According to rev-vdW-DF2, substitutional Ir at a site 4.3 Å below the Rh(111) surface has a vertical position of Ir above the clean surface's outermost atoms of -4.33 Å, an off-site displacement of Ir of 0.00 Å, an Ir–Rh NN distance of 2.68 Å, an AIM atomic charge q_Ir of -0.12 e and a largest host-lattice atomic displacement u_max of 0.01 Å.